First-principles data

a parallel bilayer of BN in Ab Ab stacking, sites lettered from the bottom, anions in capitals; r2SCAN+rVV10 (remark: not checked against measurements); energy relative to Ab Bc stacking: 28.33 meV per unit cell; perpendicular distance between facing atomic planes of neighbouring layers: 3.578 Å